First-principles data

## CdZn3Si2O8 (space group Imm2), Ge-on-Si substitution (Ge(Si)), 1 in 4
r²SCAN results
a-axis lattice constant: 5.741 Å
unit-cell edge length b: 5.934 Å
lattice constant c: 8.662 Å
average distance from the impurity site to the 6 nearest atoms: 1.921 Å
ΔV/V (per-atom volumes): 1.790 %